Calculated properties

## melt-quenched amorphous silicon boron oxynitride (Si0.87B0.13O0.291N1.096)
r2SCAN with HSE06's shift results
remark: a learned potential made the glass
calculated Tauc-plot optical bandgap: 4.627 eV
index of refraction (n) for 633 nm light: 1.943